bare Co(0001), reaction Hf(NMe2)4 → C8H23HfN4* + H* (by C-H scission; Hf(NMe2)4 = tetrakis(dimethylamido)hafnium) at a full inhibitor layer of butylphosphonic acid (bound by BuPO3H2 → PC4H10O3* + ½ H2; 5.4 per nm²), 1.47 nm² cell, gas at 10 Pa; transition-state theory on r²SCAN+rVV10 (remark: not checked against measurements; a surface atom is drawn up, over an unknown barrier; from a constrained structure, not a true saddle; with estimated vibrations); log10(A / s⁻¹) for the reaction from the adsorbed state at 250 °C 9.9; log10 k_fwd (k_fwd in s⁻¹, adsorbed reactant) at 250 °C -48.9
amorphous HfO2 surface with an OH density of 6.7 nm⁻², reaction O-H* + LaCp3 → O-La(C5H5)2* + CpH (LaCp3 = tris(cyclopentadienyl)lanthanum) at a full inhibitor layer of aniline (bound by aniline + OH* → C6H6N* + H2O; 4.2 per nm²), 1.19 nm² cell, gas at 10 Pa; transition-state theory on r²SCAN+rVV10 (remark: not checked against measurements; a surface atom is drawn up, over an unknown barrier; an unconfirmed saddle; one patch of a glass that a learned potential made; with estimated vibrations); log10(A / s⁻¹) for the reaction from the adsorbed state at 250 °C 11.5; log10 k_fwd (k_fwd in s⁻¹, adsorbed reactant) at 250 °C -15.5
clean TiN(100) surface, reaction [C3H7O]* + Mo(CO)6 → [C3H7O]Mo(CO)5* + CO at a full inhibitor layer of isopropanol (bound by iPrOH → C3H7O* + ½ H2; 5.0 per nm²), 1.78 nm² cell, gas at 10 Pa; transition-state theory on r²SCAN+rVV10 (remark: not checked against measurements; from a constrained structure, not a true saddle; its electronic state is in doubt; with estimated vibrations); log10(A / s⁻¹) for the reaction from the adsorbed state at 250 °C 10.6
amorphous WO3 with 4.1 OH/nm² (model of the native oxide on W), reaction O-[C6H11]* + Ru(EtCp)2 → O-Ru(EtCp)* + [C6H11]EtCp (Ru(EtCp)2 = bis(ethylcyclopentadienyl)ruthenium) at a full inhibitor layer of 3-hexyne (bound by hexyne + H* → C6H11*; 2.7 per nm²), less one molecule per cell,, 1.46 nm² cell, gas at 10 Pa; transition-state theory on r²SCAN+rVV10 (remark: not checked against measurements; from a constrained structure, not a true saddle; one patch of a glass that a learned potential made; with estimated vibrations); log10(A / s⁻¹) for the reaction from the adsorbed state at 250 °C 13.2; log10 k_fwd (k_fwd in s⁻¹, adsorbed reactant) at 250 °C -36.9